Calculated properties

We ran PBE0-D3(BJ)//ωB97X-D3(BJ) on gaseous ZrOF (name: fluorooxozirconium) (remark: not checked against measurements) and found that its vertical ionization energy is 7.31 eV, its ionization energy (adiabatic) is 7.21 eV, its vertical EA is 1.31 eV, its adiabatic electron affinity E<sub>ea</sub> is 1.33 eV and its vertical detachment energy (VDE) of the anion is 1.38 eV.